Calculated properties

1. low-cristobalite SiO2 (101) facet terminated by single silanols at 4.9/nm², N atom (in C2H8NSi; bonded to 2 C and Si; accepting an H bond from O) of the adsorbed product of the step O-SiH(NMe2)2* → O-SiH2(NMe2)* + MeN=CH2 (earlier: SiH(NMe2)3 binds at O-H and loses NMe2 as HNMe2), surface coverage 0.61 nm⁻²: PBEsol ΔSCF on r2SCAN+rVV10 geometries (remark: its lab check passed, but had no case like this; the product may have lower forms) N 1s binding energy (referenced to the vacuum level of the adsorbate-free surface, calibrated to one measured line) 404.96 eV
2. amorphous Si3N4 with areal densities of 4.3 × 10¹⁴ NH2/cm² and 4.3 × 10¹⁴ NH/cm², N atom (bonded to 2 C, and to Si of the surface) of intact adsorbed pyridine, surface coverage 0.86 nm⁻²: r2SCAN ΔSCF on r2SCAN+rVV10 geometries (remark: its lab check passed, but had no case like this; one small patch, and a learned potential made the glass; the surface is metastable, as it has a lower form; less sure, as electrons probably drifted into a level that the hole pulls down) N 1s binding energy (referenced to the vacuum level of the adsorbate-free surface, calibrated to one measured line) 404.14 eV, EB(N 1s) − EB(substrate N 1s) 3.12 eV, ΔBE_final(N 1s) vs. substrate peak 0.25 eV